DFT results

Crystal, Symmetry, Functional, Atomic volume [Å3/atom]
Al1 N4 Sc2 Y1, "Cm, no. 8", HSE06, 11.7